Simulation summary

Q: What does r²SCAN give for ordered Cd0.25Zn0.75O in P3m1 (at a temperature of 300 K)?
A: The lattice thermal conductivity is 13 W/(m K), the isotopically pure lattice thermal conductivity is 14 W/(m K), the lattice thermal conductivity in 100 nm grains is 8.6 W/(m K), the lattice thermal diffusivity is 4.8 mm²/s, the isochoric heat capacity is 2.64 MJ/(m³ K) and the heat capacity weighted anharmonic linewidth percent of frequency is 1.3.